DFT results

When the loss of one H atom from adsorbed CH3N(C)CH2CH(CH3)O to the Ni(111) surface, leaving CH3N(C)CH2C(CH3)O* and H* is calculated with r2SCAN+rVV10//rev-vdW-DF2 (remark: the same calculation in rev-vdW-DF2 missed its lab check), the Ea from the adsorbed reactant is 1.19 eV.
When Si3H8(a) → SiH3SiH2(a) + SiH3(a) on Si-terminated TaSi2(10-12) with 7.9 adsorbed CH3O per nm² (cell cross-section 1.53 nm^2) is calculated with r2SCAN+rVV10//rev-vdW-DF2 (remark: the same calculation in rev-vdW-DF2 missed its lab check on clean surfaces' barriers; the surface itself rearranges; the layer rearranges into a lower form than its reference; an adsorbed state may be short-lived; it may split as it lands; the layer has a lower arrangement that the search missed; counts from the reactant's rearranged layer; the top may be too high, as its layer is in a higher form than the reactant's; the search may have missed a lower arrangement of the layer; may include a further rebuilding of the surface; getting through the layer probably has a higher barrier; only an estimate, as no saddle converged), the Ea from the adsorbed reactant is 1.43 eV.
When the reaction Si2Cl6* → 2 SiCl3* on Si-terminated NiSi2(111) precovered with 15.6 Si per nm² (cell cross-section 1.15 nm^2) is calculated with rev-vdW-DF2 (remark: this method missed its lab check on clean surfaces' barriers; a lower path, on which other bonds change too, may exist; only an estimate, as no saddle converged; further bonds break past the saddle), the Ea from the adsorbed reactant is 2.16 eV and the apparent activation energy relative to the gas-phase reactant is 1.71 eV.
When WOCl4* dissociation to WCl4* + O* over Si-precovered, Si-terminated tetragonal WSi2(112) (14.5 adatoms/nm²) (cell cross-section 1.24 nm^2) is calculated with RPBE//rev-vdW-DF2 (remark: the surface itself rearranges; the layer rearranges into a lower form than its reference; the barrier may be too high, as the path starts above the reactants' lowest state; the saddle has no imaginary mode on a rigid slab; the search may have missed a lower arrangement of the layer; further bonds break past the saddle), the Ea from the adsorbed reactant is 0.52 eV.
When the reaction Ru(C6H6)(chd)* → Ru(C6H6)* + chd* on Al-terminated RuAl(100) precovered with 16.1 H per nm² (1.61 nm² cell, chd: 1,3-cyclohexadiene) is calculated with rev-vdW-DF2 (remark: this method missed its lab check on clean surfaces' barriers; only an estimate, as no saddle converged), the Ea from the adsorbed reactant is 3.03 eV and the apparent activation energy relative to the gas-phase reactant is 1.31 eV.
When the reaction CH3CH(CH3)OH* → CH3CH(CH3)O* + H* on Ru(0001) precovered with 2.9 CH2CHCH2 per nm² (1.02 nm² cell) is calculated with rev-vdW-DF2 (remark: this method missed its lab check on clean surfaces' barriers), the Ea from the adsorbed reactant is 0.46 eV.
When the reaction SiCl2I2* → SiCl2I* + I* on Ni/Si-terminated NiSi(010) (axes b < a < c) is calculated with r2SCAN+rVV10//rev-vdW-DF2 (remark: the same calculation in rev-vdW-DF2 missed its lab check), the Ea from the adsorbed reactant is 0.31 eV and the apparent activation energy relative to the gas-phase reactant is -0.60 eV.
When the reaction Al(CH3CH(CH2)CH3)3* → Al(CH3CH(CH2)CH3)2* + CH3CH(CH2)CH3* on Al/Sc-terminated Al3Sc(111) precovered with 2.0 Me-amd per nm² (2.03 nm² cell, Me-amd: N,N'-dimethylacetamidinate) is calculated with rev-vdW-DF2 (remark: this method missed its lab check on clean surfaces' barriers; the layer rearranges into a higher form than its reference, and a lower one may exist), the Ea from the adsorbed reactant is 0.48 eV, the apparent activation energy relative to the gas-phase reactant is -0.23 eV and the transition-state energy relative to that on the clean surface, both referenced to the gas phase is 1.08 eV.
When the reaction SiH3CH3* → SiH2CH3* + H* on Si-terminated C54-TiSi2(111) precovered with 3.9 (Cp) per nm² (1.82 nm² cell) is calculated with r2SCAN+rVV10//rev-vdW-DF2 (remark: the same calculation in rev-vdW-DF2 missed its lab check on clean surfaces' barriers; the layer has a lower arrangement that the search missed), the Ea from the adsorbed reactant is 0.68 eV and the apparent activation energy relative to the gas-phase reactant is 0.36 eV.
We ran optB88-vdW//rev-vdW-DF2 on the reaction BF2* → BF* + F* on Rh(100) (remark: the same calculation in rev-vdW-DF2 missed its lab check) and found that its Ea from the adsorbed reactant is 0.75 eV.
We ran r2SCAN+rVV10//rev-vdW-DF2 on the reaction Pt(MeCp)(CH3)3* → Pt(cyclo[C(CH2)CHCHCHCH])(CH3)3* + H* on Pt(111) (remark: the same calculation in rev-vdW-DF2 missed its lab check) and found that its Ea from the adsorbed reactant is 0.84 eV and its apparent activation energy relative to the gas-phase reactant is -1.03 eV.
When the reaction Cu(CF3C(O)CC(CF3)O)(cod)* → Cu(cod)* + CF3C(O)CC(CF3)O* on Al/Cu-terminated η2-CuAl(001) (axes b < c < a) (cod: 1,5-cyclooctadiene) is calculated with RPBE//rev-vdW-DF2, the Ea from the adsorbed reactant is 0.16 eV.